{"compound": "ZnCd4MgSe3S3", "space_group": "Pm, monoclinic", "method": "BLYP", "remark": "doubtful: it includes the strain energy of another functional's geometry", "ΔE_mix vs. Pm MgCd4ZnSe6 and Pm MgCd4ZnS6 [meV per atom]": 6.338}